First-principles data

Task: estimate the DFT (r2SCAN) result for SrLiAuGeS2Se2 in P1, #1 (remark: doubtful: the cell and its end members may not have kept one structure).
Answer: enthalpy of mixing ΔH_mix from the C2 end members SrLi2GeS2Se2 and SrAu2GeS2Se2 26.09 meV atom⁻¹